Computed values

Ba$_5$Sb$_3$ in P6$_3$/mcm
functional: r2SCAN meta-GGA
density: 5.03 g/cm³
energy above competing phases: -33 meV/atom
cohesive energy: 3.48 eV/atom
experiment: density 5.25 g/cm³ (Mn5Si3 type, X-ray diffraction)

Sr$_4$Sb$_2$Te in I-42d
functional: HSE06 hybrid DFT
calculated band gap: 2.00 eV

N6S5 in C2/c, (11-1) surface
functional: r2SCAN+rVV10
surface energy: 0.15 J/m²

Ta$_5$ZrC$_5$ in C2/m
functional: r2SCAN meta-GGA
net moment: 0.00 μB per atom

Gd8BiAl7O24 in P-1, (1-10) surface
functional: r2SCAN meta-GGA
surface energy: 1.21 J/m²

BaYCuTe3 in Cmcm, (001) surface
functional: r2SCAN+rVV10
surface energy: 0.61 J/m²

Mo$_8$Ga$_7$MnO$_{32}$ in Fmm2
functional: HSE06 hybrid DFT
remark: the magnetic order is undecided
net moment: 0.25 μB per atom

CrICl$_2$ in C2/m
functional: r2SCAN+U+rVV10
barrier to sliding: 2.32 meV/Å²
barrier to sliding, at the harder gap if there are two: 2.32 meV/Å²

ordered Cd$_{0.5}$Zn$_{0.5}$O in R-3m
functional: HSE06 hybrid DFT
calculated band gap: 1.52 eV

zirconium sulfocarbide MAX phase
functional: r2SCAN meta-GGA
bulk modulus: 173 GPa
experiment: bulk modulus 186 GPa (MAX phase)

HfGe2 in Cmcm
functional: r2SCAN meta-GGA
shear modulus: 75 GPa
Young's modulus: 187 GPa

FeMnBiSrO$_6$ in R3
functional: r2SCAN+U+rVV10
net moment: 0.80 μB per atom

orthorhombic TiGd$_2$O$_5$
functional: r2SCAN+rVV10
volume: 13.8 Å³ per atom

NbTlO$_4$ in P2/c, neutral Nb vacancy defect
functional: r2SCAN meta-GGA
change of the net moment by a vacancy: 1 μB

BeLiP in F-43m
functional: the study of doping limits (r2SCAN, against HSE06's band edges)
n-type doping limit below the conduction-band bottom: 0.48 eV
p-type doping limit above the valence-band top: 0.20 eV

Cu2AlBS4 in I-4
functional: r2SCAN meta-GGA
binding energy of a hydrogen-like donor: 95.0 meV
orbital radius of a hydrogen-like donor: 8.8 Å
static permittivity that screens a point charge: 8.5